First-principles data

compound  symmetry  case  functional  remark  formation enthalpy [eV]
In2Al2N3P  P3m1  V(Al)⁰ defect (site 1 of 2), vs. pure elements, 32 atoms/cell  DFT (r2SCAN)  -  4.73
Ca2Cu4ZnGe3  P-4m2  Zn(Cu)⁰ defect (site 2 of 3), vs. pure elements, 30 atoms/cell  hybrid DFT (HSE06)  doubtful: it includes the strain energy of another functional's geometry  -0.03
TiNbVSn  F-43m  Nb(Ti)⁰ defect, vs. pure elements, 32 atoms/cell  BEEF-vdW  doubtful: it includes the strain energy of another functional's geometry  0.74
Hf2Zr2NbS10  P-3m1  neutral Nb interstitial, 45-atom cell, from the pure elements  DFT-LDA  doubtful: it includes the strain energy of another functional's geometry  -0.56